{"compound": "nickel manganese sulfide NiMnS2", "space_group": "P3m1, #156", "method": "DFT-r2SCAN", "mean atomic volume [Å^3/atom]": 17}